DFT results

Crystal  Space group  Theory  Remark  Result
orthorhombic intermetallic V<sub>2</sub>Pd<sub>3</sub>  Cmcm, no. 63  MEAM (force field)  -  polycrystalline shear modulus in the Voigt-Reuss-Hill approximation 58.97 GPa; E<sub>Hill</sub> 162.1 GPa; Poisson's ratio from the Hill-averaged bulk and shear moduli 0.374; polycrystalline P-wave velocity 5.500 km/s; transverse sound velocity v<sub>t</sub> of the polycrystalline aggregate 2.465 km/s; θ<sub>D</sub>^el 340.2 K
ScPd4ZnInGa  Immm  MACE-MPA-0 (machine-learned potential)  doubtful: it relaxed to a cell whose proportions differ from the given one's by over 8%  polycrystalline shear modulus in the Voigt-Reuss-Hill approximation 26.88 GPa; E<sub>Hill</sub> 74.76 GPa; maximum zone-centre vibrational frequency of the computational cell 225.4 1/cm; alloy formation enthalpy from the Immm parent compounds ScPd<sub>4</sub>ZnGa<sub>2</sub> and ScPd<sub>4</sub>ZnIn<sub>2</sub> 8.372 meV/atom; Poisson's ratio from the Hill-averaged bulk and shear moduli 0.390; polycrystalline P-wave velocity 4.036 km/s
cubic indium gallium arsenide InGa<sub>3</sub>As<sub>4</sub>  Pm-3m, no. 221  MACE-MPA-0 (machine-learned potential)  -  polycrystalline shear modulus in the Voigt-Reuss-Hill approximation 32.29 GPa; E<sub>Hill</sub> 83.84 GPa; Poisson's ratio from the Hill-averaged bulk and shear moduli 0.298
monoclinic HfGeN<sub>2</sub>O  Cc, no. 9  GGA-PBEsol  -  polycrystalline shear modulus in the Voigt-Reuss-Hill approximation 30.43 GPa; E<sub>Hill</sub> 81.13 GPa; transverse sound velocity v<sub>t</sub> of the polycrystalline aggregate 2.314 km/s; θ<sub>D</sub>^el 299.1 K
triclinic Ga<sub>7</sub>N<sub>3</sub>Sb<sub>2</sub>As<sub>2</sub>  P1, no. 1  PET-OMAD-S (machine-learned potential)  -  polycrystalline shear modulus in the Voigt-Reuss-Hill approximation 47.57 GPa; E<sub>Hill</sub> 121.0 GPa; maximum zone-centre vibrational frequency of the computational cell 522.8 1/cm; alloy formation enthalpy from the R3 parent compounds Ga<sub>7</sub>N<sub>3</sub>As<sub>4</sub> and Ga<sub>7</sub>N<sub>3</sub>Sb<sub>4</sub> 13.91 meV/atom; Poisson's ratio from the Hill-averaged bulk and shear moduli 0.272; polycrystalline P-wave velocity 5.008 km/s
orthorhombic Zn<sub>5</sub>Se<sub>2</sub>Te<sub>3</sub>  Imm2, no. 44  Stillinger-Weber (force field)  -  polycrystalline shear modulus in the Voigt-Reuss-Hill approximation 28.56 GPa; E<sub>Hill</sub> 75.28 GPa; Poisson's ratio from the Hill-averaged bulk and shear moduli 0.318; polycrystalline P-wave velocity 4.403 km/s; transverse sound velocity v<sub>t</sub> of the polycrystalline aggregate 2.274 km/s; θ<sub>D</sub>^el 255.6 K
tetragonal intermetallic RhPtCu<sub>4</sub>  P4/mmm, no. 123  PET-OMat-S (machine-learned potential)  -  polycrystalline shear modulus in the Voigt-Reuss-Hill approximation 53.96 GPa; E<sub>Hill</sub> 146.5 GPa; stiffness matrix element C11 246.2 GPa; stiffness matrix element C12 126.0 GPa; stiffness matrix element C13 159.8 GPa; stiffness matrix element C33 176.8 GPa
orthorhombic calcium manganese oxide Ca<sub>2</sub>MnO<sub>3</sub>  Immm, no. 71  HSE  -  polycrystalline shear modulus in the Voigt-Reuss-Hill approximation 72.99 GPa; E<sub>Hill</sub> 183.7 GPa; max. atomic spin moment m<sub>s</sub> 4.488 μB; Poisson's ratio from the Hill-averaged bulk and shear moduli 0.258; polycrystalline P-wave velocity 7.517 km/s; transverse sound velocity v<sub>t</sub> of the polycrystalline aggregate 4.292 km/s
RbLiSnCl6  P312  GGA-PBEsol  -  polycrystalline shear modulus in the Voigt-Reuss-Hill approximation 6.23 GPa; E<sub>Hill</sub> 16.26 GPa; stiffness matrix element C11 26.01 GPa; stiffness matrix element C12 10.72 GPa; stiffness matrix element C13 9.32 GPa
chalcopyrite ZnGeSb<sub>2</sub>  -  MACE-MPA-0 (machine-learned potential)  -  polycrystalline shear modulus in the Voigt-Reuss-Hill approximation 15.43 GPa; E<sub>Hill</sub> 41.79 GPa; stiffness matrix element C11 57.68 GPa; stiffness matrix element C12 42.27 GPa; stiffness matrix element C13 42.05 GPa; stiffness matrix element C33 62.24 GPa
CaScCuSe3  P21/m  GGA-PBEsol  -  polycrystalline shear modulus in the Voigt-Reuss-Hill approximation 28.92 GPa; E<sub>Hill</sub> 74.35 GPa; Poisson's ratio from the Hill-averaged bulk and shear moduli 0.286; polycrystalline P-wave velocity 4.381 km/s; transverse sound velocity v<sub>t</sub> of the polycrystalline aggregate 2.400 km/s
orthorhombic TiSnGe2O8  Immm, orthorhombic  SevenNet-0+D3(BJ) (machine-learned potential)  -  polycrystalline shear modulus in the Voigt-Reuss-Hill approximation 101.8 GPa; E<sub>Hill</sub> 260.8 GPa; maximum zone-centre vibrational frequency of the computational cell 778.7 1/cm; alloy formation enthalpy from the Cmmm parent compounds SnGeO<sub>4</sub> and TiGeO<sub>4</sub> 19.06 meV/atom; Poisson's ratio from the Hill-averaged bulk and shear moduli 0.281; polycrystalline P-wave velocity 7.587 km/s
rhombohedral VCu<sub>3</sub>STe<sub>3</sub>  R3m, no. 160  PET-OMAD-S+D3(BJ) (machine-learned potential)  -  polycrystalline shear modulus in the Voigt-Reuss-Hill approximation 19.54 GPa; E<sub>Hill</sub> 50.89 GPa; stiffness matrix element C11 86.32 GPa; stiffness matrix element C12 41.92 GPa; stiffness matrix element C13 25.69 GPa; stiffness matrix element C33 49.30 GPa
AuAgBiSe3  P21/m  PET-OMAD-S (machine-learned potential)  -  polycrystalline shear modulus in the Voigt-Reuss-Hill approximation 13.56 GPa; E<sub>Hill</sub> 36.43 GPa; Poisson's ratio from the Hill-averaged bulk and shear moduli 0.343; polycrystalline P-wave velocity 2.531 km/s; transverse sound velocity v<sub>t</sub> of the polycrystalline aggregate 1.236 km/s; θ<sub>D</sub>^el 144.5 K
tetragonal zirconium manganese germanide ZrMnGe<sub>2</sub>  P4/nmm, no. 129  PET-OMat-S (machine-learned potential)  -  polycrystalline shear modulus in the Voigt-Reuss-Hill approximation 74.24 GPa; E<sub>Hill</sub> 182.8 GPa; stiffness matrix element C11 185.5 GPa; stiffness matrix element C12 100.9 GPa; stiffness matrix element C13 70.28 GPa; stiffness matrix element C33 171.1 GPa
tetragonal intermetallic Ta<sub>5</sub>Nb<sub>4</sub>Pt  P4/mmm, no. 123  PET-OMat-S (machine-learned potential)  -  polycrystalline shear modulus in the Voigt-Reuss-Hill approximation 33.07 GPa; E<sub>Hill</sub> 93.67 GPa; stiffness matrix element C11 236.2 GPa; stiffness matrix element C12 172.8 GPa; stiffness matrix element C13 152.3 GPa; stiffness matrix element C33 250.4 GPa